tetragonal SnO$_{2}$(100)/cubic Si(110) interface, lattice match 2 | r2SCAN+rVV10 with HSE06 band edges | valence-band edge of the film above that of the substrate -2.96 eV | conduction-band edge of the film above that of the substrate -1.22 eV
hexagonal MoS$_{2}$(0001)/trigonal HfS$_{2}$(0001) interface | r2SCAN+rVV10 | work of separation 0.289 J/m² | shortest interatomic distance across the interface 3.39 Å | interface dipole potential -0.00803 eV
P6/mmm LaGa2(10-12) on Cm B4C(010) | r2SCAN+rVV10 (remark: this method failed a lab check: work of separation) | work of separation 3.48 J/m²
Rh$_{2}$HfIn (space group Fm$\bar{3}$m, No. 225) | r2SCAN | crystal density 12.42 g/cm3 | E$_{hull}$ (compound itself excluded from the hull) 23 meV atom⁻¹ | cohesive energy 5.76 eV atom⁻¹ | electronic density of states at the Fermi level N(E$_{F}$) 0.67 per eV per atom
Ti$_{3}$WC (space group Pm$\bar{3}$m, No. 221) | r2SCAN | magnetic moment 0.0 μB per atom
Re(0001) coating on scheelite-type HfGeO$_{4}$(001) | r2SCAN+rVV10 (remark: this method failed a lab check: a work of adhesion's change between two substrates) | work of separation 1.90 J/m² | work of adhesion (limited to the metal's work of cohesion) 1.90 J/m² | contact angle θ 114 deg
MoSi2 on BP(110) | r2SCAN with HSE06 band edges (remark: this method failed a lab check: a barrier's change between two contacts on one III–V crystal; this method failed a lab check: a barrier's change between two nitrides or other such compounds on Si or Ge) | electron injection barrier 1.53 eV | hole injection barrier 0.419 eV
fcc Pt(100)/6H SiC(10$\bar{1}$0) interface | r2SCAN+rVV10 (remark: this method failed a lab check: work of separation) | work of separation 4.40 J/m²
Fm-3m Ir(100) on Pm-3m BaSnO3(100) | r2SCAN+rVV10 (remark: this method failed a lab check: work of separation) | work of separation 2.16 J/m²
CsCl-type TmTl(100) contact to rock-salt LiF(100) | r2SCAN+rVV10 with HSE06 band edges (remark: this method failed a lab check: a barrier's change between two metals on one substrate; 4f levels left out) | electron injection barrier 3.41 eV | hole injection barrier 8.44 eV
antiperovskite Ca3SnO (space group Pm-3m) | PBEsol | formation energy -1.7 eV atom⁻¹
cubic YZn(100)/cubic LiCl(100) interface | r2SCAN+rVV10 (remark: this method failed a lab check: work of separation) | work of separation 0.894 J/m²
hexagonal TaS$_{2}$(0001)/tetragonal CoSn$_{2}$(110) interface | r2SCAN+rVV10 | work of separation 0.803 J/m² | shortest interatomic distance across the interface 2.40 Å | contact potential across the interface 1.56 eV
α2-Ti$_{3}$Al(0001)/cubic BAs(111)B interface, lattice match 2 | r2SCAN+rVV10 | shortest interatomic distance across the interface 2.05 Å | interface dipole potential -0.417 eV
fcc Au(110) contact to rhombohedral GaF$_{3}$(10$\bar{1}$4) | r2SCAN+rVV10 with HSE06 band edges (remark: this method failed a lab check: a barrier's change between two metals on one substrate) | electron injection barrier 1.90 eV | hole injection barrier 5.86 eV
hexagonal Ru(0001) contact to cubic CaO(100) | r2SCAN+rVV10 with HSE06 band edges (remark: this method failed a lab check: a barrier's change between two metals on one substrate) | electron injection barrier 2.32 eV | hole injection barrier 3.00 eV